Al at the Σ13 (510)[001] symmetric tilt grain boundary in fcc Cu (most stable site, one solute atom per 0.98 nm²) was studied in r2SCAN, where its nearest Cu neighbour distance from the Al solute equals 2.59 angstrom, its atoms-in-molecules (AIM) charge of the Al solute atom equals 1.30 e and its Voronoi volume of the Al solute equals 14.8 Å³.